Calculated properties

* LuSb24As7S48 (space group No. 8): hybrid DFT (HSE06) calculated band gap with SOC 1.82 eV
* AuO (space group No. 12): hybrid DFT (HSE06) calculated direct band gap 1.41 eV
* LaRh5Si2 (space group Immm): DFT (r2SCAN) shear modulus μ 67 GPa, E-modulus 178 GPa
* La17FeSn6O36 (space group P1): hybrid DFT (HSE06) calculated energy gap 3.0 eV
* NiYGe (space group No. 62): DFT (r2SCAN) volume 18 Å³ per atom
* Cs2Sn2O3 (space group Pnma): hybrid DFT (HSE06) calculated direct band gap 3.43 eV, calculated band gap with SOC 3.41 eV
* RuLa2Ba (space group No. 59): DFT (PBEsol) bulk modulus K 23 GPa
* Zn2TeO5 (space group No. 15): DD-r2SCANH with spin-orbit coupling calculated energy gap 4.3 eV